Crystal & Symmetry & Case & Functional & Remark & Substitution energy E_sub [eV] \\
\hline
AlAs3Ga3P & P1, triclinic & Zn dopant on an Al site, 1 in every 4 substituted & PBE & doubtful & 1.05 \\
Al3CuHf2 & R-3m, rhombohedral & Zn dopant on an Al site, 1 in every 12 substituted & LDA & doubtful: it includes the strain energy of another functional's geometry & 0.44 \\
Ge3Si & P3m1, trigonal & C dopant on a Si site (site 1 of 2), 1 in every 8 substituted & SevenNet-l3i5 (machine-learned potential) & - & 2.53 \\
pyrite-type OsSe2 & - & S dopant on a Se site, 1 in every 16 substituted & PBE & - & -0.24 \\
AsGa2In2Sb3 & P1, triclinic & Ti dopant on a Ga site (next to 4 Sb), 1 in every 8 substituted & SevenNet-l3i5 (machine-learned potential) & - & 0.46 \\
alpha-ClCs & Pm-3m, cubic & Se dopant on a Cl site, 1 in every 16 substituted & PBEsol & - & 3.43 \\
pyrargyrite Ag3S3Sb & - & Sn dopant on a Sb site, 1 in every 6 substituted & r2SCAN & - & 0.16 \\
BGa5P6 & P3m1, trigonal & S dopant on a P site (site 3 of 6), 1 in every 18 substituted & LDA & - & 0.18 \\
MoS4Ti & P-6m2, hexagonal & Se dopant on a S site (next to 3 Mo), 1 in every 16 substituted & rev-vdW-DF2 & doubtful: it includes the strain energy of another functional's geometry & 0.53 \\
GaInSe2 & - & Hg dopant on an In site in a sheet, 1 in every 8 substituted & PBEsol & - & 1.15 \\
Ga3AlAs3Sb & Amm2 & Cd substituting for Al, 1 in 4 & r2SCAN & - & 1.03 \\
AlGa3N4 & P3m1, trigonal & C dopant on a N site (site 3 of 4), 1 in every 16 substituted & PBEsol & doubtful: it includes the strain energy of another functional's geometry & 4.46 \\
Ge3N8Si3 & Pm, monoclinic & C dopant on a N site (site 6 of 8), 1 in every 16 substituted & PBE & - & 2.91 \\
tetragonal LaC2 & I4/mmm & N substituting for C, 1 in 16 & PBEsol & - & -1.74 \\
CHf2N2Zr & P3m1, trigonal & Bi dopant on a Hf site (next to 3 C and 3 N), 1 in every 8 substituted & r2SCAN+SOC & doubtful: it includes the strain energy of another functional's geometry & 7.59 \\
Al5Zn2 & C2/m, monoclinic & Sn dopant on a Zn site, biaxially strained by +1.5% in the (001) plane ({311} in cubic notation), substituted fraction 1/10 & r2SCAN & doubtful: it includes the strain energy of another functional's geometry & 0.52 \\
Ge3Si5Sn6 & P1, triclinic & Mg dopant on a Sn site (site 5 of 6), 1 in every 12 substituted & PBEsol & doubtful: it includes the strain energy of another functional's geometry & 0.55 \\
AlBaGe & P-6m2, hexagonal & Sn dopant on an Al site, biaxially strained by +2.25% in the ordered crystal's own (0001) plane, 1 out of 8 & PET-OMat-S (machine-learned potential) & - & -0.11 \\
WMoSe3Te & P3m1 & Sb substituting for Te, 1 in 4 & PBE & doubtful: it includes the strain energy of another functional's geometry & 1.08 \\
monoclinic O4WZn & - & N dopant on an O site (2-fold site), 1 in every 16 substituted & r2SCAN & - & 4.91 \\
Te2W & - & Re dopant on a W site in a sheet, 1 in every 12 substituted & PBE & doubtful: it includes the strain energy of another functional's geometry & 1.02 \\
AgGeSc & P31m, trigonal & Ga dopant on a Ge site (next to 6 Ag and 3 Sc), 1 in every 18 substituted & r2SCAN & - & 0.07 \\
wurtzite SZn & - & N dopant on a S site, 1 in every 18 substituted & r2SCAN & - & 3.45 \\
Al6NbTa & Cmmm, orthorhombic & Cd dopant on an Al site (site 2 of 3), 1 in every 24 substituted & PBEsol & - & 1.05 \\
GeMoSi5W2 & P1, triclinic & Pb dopant on a Ge site, 1 in every 4 substituted & MACE-MPA-0 (machine-learned potential) & - & 3.31 \\
CHf2O & R-3m, rhombohedral & Ti dopant on a Hf site, 1 in every 14 substituted & MACE-MPA-0 (machine-learned potential) & - & 0.09 \\
Ge2STe & Cm, monoclinic & C dopant on a Ge site (site 4 of 4), 1 in every 16 substituted & r2SCAN & doubtful: it includes the strain energy of another functional's geometry & 3.66 \\
InO4ScZn & Imma, orthorhombic & Mn dopant on a Sc site, 1 in every 4 substituted & PBE & - & 4.83 \\
cubic Si2Sr & - & La dopant on a Sr site, 1 in every 16 substituted & PBEsol & - & -0.22 \\
Ga2NP & R3m, rhombohedral & S dopant on a P site, 1 in every 7 substituted & PET-MAD-S 1.6 (machine-learned potential) & - & -0.92 \\
GeSSe5Sn2 & - & Bi dopant on a Sn site (next to 2 S and 4 Se) in a sheet, 1 in every 6 substituted & PBE+D3 & doubtful: it includes the strain energy of another functional's geometry & 0.97 \\
Mg2CdZnO4 & Cm & Ga substituting for Cd (site 2 of 2), 1 in 4 & PET-MAD-S 1.6 (machine-learned potential) & - & -0.92 \\